First-principles data

Q: What does HSE06 + a hydrogenic model with r²SCAN's band mass give for silicon at the oxygen position in tetragonal BaO₃Ti (on the 1b site with 2 Ti neighbours at a mean 2.05 Å) (remark: the perfect host is probably unstable at 0 K; the host's gap is unsure)?
A: The (+/2+) level relative to the valence band maximum is 3.37 eV, the (+/2+) level's depth below the conduction band minimum is 0.00 eV, the (0/+) level relative to the valence band maximum is 3.37 eV and the (0/+) level's depth below the conduction band minimum is 0.00 eV.

Task: estimate the CCSD(T)//ωB97X-D3(BJ) result for the gas-phase dissociation Se(SiMe3)F → Se(SiMe3) + F (remark: not checked against measurements).
Answer: bond dissociation energy (BDE) at 0 K 3.32 eV